{"formula": "N dangling bond (backed by two Si) near the interface of Si3N4 on GaN(1-100)", "case": "3.1 Å into the amorphous Si3N4 from interface 1, total charge 0, reaction: N• + H2 → N-H + H", "xc": "r2SCAN + harmonic transition-state theory", "remark": "one path at one site in one model; only H's modes are counted, with one too many at the saddle; no tunnelling; not checked against measurements", "factor by which the forward reaction is faster with hydrogen than with deuterium at 125 °C": 1.3, "factor by which the forward reaction is faster with hydrogen than with deuterium at 400 °C": 1.2, "kH/kD for the reverse reaction at 125 °C": 0.9, "kH/kD for the reverse reaction at 400 °C": 0.9}
{"formula": "cubic Y2O3", "sg": "Ia-3", "case": "Ge-for-Y substitution paired with a Ca-for-Y substitution, charge +1, spin 1/2, on the Y site with 6 O at a mean 2.28 Å and the Y site with 6 O at a mean 2.28 Å, about C1 symmetry, nucleus: Y with 6 O at 2.24 to 2.36 Å, 4.95 Å from the atom with the most spin", "xc": "HSE06 hybrid DFT", "remark": "the isotropic part lacks core polarization", "yttrium-89 principal hyperfine coupling closest to zero [MHz]": -0.28, "intermediate-magnitude principal component of A(⁸⁹Y) [MHz]": -0.29, "⁸⁹Y hyperfine A-tensor eigenvalue of largest magnitude [MHz]": -1.99}
{"formula": "Si–O bond cleavage in Si(OH)2F-OSi(OH)3 (a cluster model of SiO2) by HF2⁻ in aqueous solution", "case": "6 extra explicit H2O, [etchant] = 1 M, associative alternative to the lowest pathway found", "xc": "r2SCAN-D4/SMD//B3LYP-D4", "remark": "this method missed its lab check", "Gibbs free energy barrier at 25 °C (largest rise from the reactants or any preceding minimum) [kJ mol⁻¹]": 49.7}
{"formula": "cubic CeO2", "case": "interstitial Pd", "xc": "r2SCAN with HSE06 band edges", "remark": "a lower state may be missing; a further charge may be stable", "q_max (stable charge states) [e]": 4, "q_min (lowest stable charge state) [e]": -1}
{"formula": "bare GaAs film surface, (110) orientation", "case": "reaction SiH3(NiPr2) → SiH3* + NiPr2* (dissociative adsorption), 1.35 nm² simulation cell", "xc": "ωB97M-V//r2SCAN+rVV10", "remark": "r2SCAN+rVV10 missed its lab check on barriers; a higher saddle may lie on the way", "barrier height referenced to the adsorbed state [eV]": 1.38, "ETS relative to separated reactants [eV]": 0.52, "reverse activation energy [eV]": 0.99, "overall reaction barrier, maximum energy rise from any state to a subsequent state [eV]": 1.38}
{"formula": "bare, unpassivated (100) MgO", "case": "C atom (in C4F5; bonded to 2 C and F; C-C 1.37 to 1.40 Å, C-F 1.42 Å) of reacted hexafluorobutadiene (split into C4F5 (on Mg and O) and F (on Mg)), at a coverage of 0.71/nm²", "xc": "PBEsol ΔSCF on r2SCAN+rVV10 geometries", "remark": "not checked against measurements; other products may be lower", "C 1s XPS binding-energy shift vs. the C with 2 C and F neighbors in gas-phase C4F6 [eV]": -3.19}
{"formula": "reaction Rh(CH2CHCHCH2)(Cp)* → Rh(CH2CHCHCH2)* + (Cp)* on Rh(111) precovered with 7.6 CO per nm²", "case": "periodic surface cell of 1.57 square nanometres", "xc": "optB88-vdW//rev-vdW-DF2", "remark": "the same calculation in rev-vdW-DF2 missed its lab check on clean surfaces' barriers; an adsorbate's ring lies on the surface, and has nearly left its metal; the top lies below the separated reactants or products", "Ea from the adsorbed reactant [eV]": -0.02}
{"formula": "interstitial Sc atom in organosilicate glass (SiCOH) with one methyl per three Si atoms", "case": "charge state +1, averaged over cells", "xc": "PBEsol on r2SCAN geometries", "remark": "not checked against measurements; the glass is a bond-switching model; a saddle is unconfirmed; an electronic state is unsure", "Em (10 Å, from lowest-energy site) [eV]": 2.81}
{"formula": "Al(CH3)2* on Al-terminated θ-CuAl2(001) with 6.8 I* per nm² already present", "case": "periodic surface cell of 1.46 square nanometres", "xc": "optB88-vdW//rev-vdW-DF2", "remark": "the same calculation in rev-vdW-DF2 missed its lab check on clean surfaces; it binds differently on the clean surface", "adsorption energy relative to that on the clean surface (positive = destabilized) [eV]": -0.44}
{"formula": "diffusion of the pair of substitutional Mg and a vacancy on Si sites in bulk C54 TiSi2", "xc": "r2SCAN meta-GGA", "remark": "not checked against measurements", "migration barrier Em [eV]": 1.10}
{"formula": "Ti/Ni(111) (single adatom, 1.5% biaxial tensile strain)", "xc": "RPBE", "nearest-neighbor Ni distance at the lowest-energy site [Å]": 2.22, "height above the topmost atom of the clean surface at the most stable adsorption site [Å]": 1.59, "Bader charge at the preferred adsorption site [e]": 1.04, "abs(μ_spin) on the adatom (Hirshfeld, lowest site) [μ_B]": 0.40, "energy in the hcp hollow less that in the fcc hollow [eV]": -0.101}
{"formula": "polar o-phase (Pca21) ZrO2 (011) film with 10 layers of metal ions and vacuum on both sides", "case": "without surface passivation, polar axis along [001]", "xc": "one-shot HSE06 on r2SCAN+rVV10 orbitals and geometries", "remark": "not checked against measurements; it may have no barrier to the lower form; only metastable; the k-mesh can miss a band edge", "surface ionization energy at the positive end of the polarization [eV]": 5.08, "ionization potential of the negatively polarized surface [eV]": 7.01, "electron affinity (EA) on the face with positive polarisation charge [eV]": 1.34, "Eea (negatively polarised face) [eV]": 3.27, "calculated energy band gap (counting any surface states) [eV]": 3.73}